1. tetragonal CaSc2Te4 (I422, #97): AM05 ΔH_f -1.1 eV/atom
2. Ni3AuIn2 (P6/mmm): GGA-PBEsol ΔH_f 0.0 eV/atom
3. monoclinic IrSnS4 (P2/m, #10): MACE-MPA-0 (machine-learned potential) (remark: doubtful: it includes the strain energy of another functional's geometry) ΔH_f -0.3 eV/atom
4. tetragonal Ti4PtAl5 (P4/mmm, #123): r²SCAN ΔH_f -0.6 eV/atom
5. Ba2SrRuO6 (Fm-3m): GGA-PBEsol ΔH_f -2.2 eV/atom
6. Mo2ReS4Se2 (P3m1): HSE06+D3(BJ) (remark: doubtful: it includes the strain energy of another functional's geometry) ΔH_f -0.7 eV/atom
7. monoclinic K3MgZn2Sb3O12 (C2, #5): SevenNet-l3i5 (machine-learned potential) ΔH_f -1.5 eV/atom
8. trigonal La6O6SeS2 (P-31m, #162): r2SCAN-L ΔH_f -3.4 eV/atom
9. monoclinic ordered TiSi0.5Ge0.5 (C2/m, #12): GGA-PBEsol ΔH_f -0.6 eV/atom
10. trigonal HgBe7S5Se3 (P3m1, #156): HSE (remark: doubtful: it includes the strain energy of another functional's geometry) ΔH_f -0.9 eV/atom
11. rhombohedral PtCu6 (R-3, #148): r²SCAN ΔH_f -0.1 eV/atom
12. rhombohedral Bi3InS6 (R-3m, #166), R-3m ordering, 17% unlike pairs: r2SCAN+D3(BJ) ΔH_f -0.5 eV/atom
13. triclinic Zr4ZnCdO (P-1, #2): GGA-PBEsol ΔH_f -0.9 eV/atom
14. monoclinic Cu4CoSn2S7 (C2, #5): MACE-MPA-0 (machine-learned potential) (remark: not the ground state) ΔH_f -0.3 eV/atom
15. hexagonal GeAt2 (P6_3mc, #186): rev-vdW-DF2 ΔH_f -0.4 eV/atom
16. rhombohedral CoNi2Sn4 (R-3m, #166): GGA-PBEsol ΔH_f -0.2 eV/atom
17. monoclinic Sr6SSe3Te2 (C2/m, #12): HSE ΔH_f -2.1 eV/atom
18. tetragonal V2Sb (I4/mmm, #139): vdW-DF-C09 ΔH_f 0.0 eV/atom
19. SrTe3 (P-421m): LDA (remark: doubtful: it includes the strain energy of another functional's geometry) ΔH_f -0.8 eV/atom
20. tetragonal U2PdC2 (I4/mmm, #139): HSE (remark: doubtful) ΔH_f -0.6 eV/atom
21. tetragonal B7NAs6 (I-4m2, #119): LDA (remark: doubtful: it includes the strain energy of another functional's geometry) ΔH_f 0.0 eV/atom
22. orthorhombic IrCo2RuSi4 (Pmmm, #47): GGA-PBEsol ΔH_f -0.5 eV/atom
23. monoclinic V4CuAgGa2 (Pm, #6): r²SCAN ΔH_f -0.1 eV/atom
24. tetragonal Na2AlH5 (P4/mmm, #123): HSE (remark: doubtful: it includes the strain energy of another functional's geometry) ΔH_f -0.2 eV/atom